Computed values

r2SCAN+rVV10 predicts that the etch step (*Si)2(*SiH)SnH + H2O2(g) → (*Si)2SnH(OH) + *SiH(OH) (H2O2 breaking the Sn-Si dimer bond; Sn in place of the reacting Si atom) on Si(100)-(2×1), with one H on each dimer atom (1.18 nm² cell) has a length of the newly formed Sn–O bond in the product of 2.09 angstrom and a length of the newly formed Si–O bond in the product of 1.68 angstrom. r2SCAN+rVV10 gives the reaction O-Sn(iPr)(NMe2)2* + H2O → O-Sn(iPr)(NMe2)(OH)* + HNMe2 (co-reactant's ligand exchange; following O-H* + Sn(iPr)(NMe2)3 → O-Sn(iPr)(NMe2)2* + HNMe2; the grafted Sn is bonded to one O of the surface) on hydroxylated cubic bixbyite In2O3(111) with 3.4 bridging OH groups per nm² (lateral cell area of 1.78 nm²) a Sn-O bond length of the newly formed bond in the product of 2.03 angstrom. r2SCAN+rVV10 predicts that the reaction (O)2Sn(NMe2)2* + H2O → (O)2Sn(NMe2)(OH)* + HNMe2 (co-reactant's ligand exchange; following O-H* + Sn(NMe2)4 → O-Sn(NMe2)3* + HNMe2 and then O-H* + O-Sn(NMe2)3* → (O)2Sn(NMe2)2* + HNMe2; the grafted Sn is bonded to two O of the surface) on a-SiO2 at a surface coverage of 4.1 OH/nm² (lateral cell size 1.45 nm²) (remark: one patch of a glass that a learned potential made) has a length of the newly formed Sn–O bond in the product of 1.97 angstrom and a length of the newly formed H–O bond in the product of 0.98 angstrom. r2SCAN+rVV10 predicts that the reaction O-H* + Sn(NMe2)4 → O-Sn(NMe2)3* + HNMe2 (first ligand exchange) on β-Ga2O3(010) with 5.8 terminal (μ1) OH and 5.8 bridging OH per nm² (lateral cell size 1.37 nm²) has a length of the newly formed Sn–O bond in the product of 1.96 angstrom.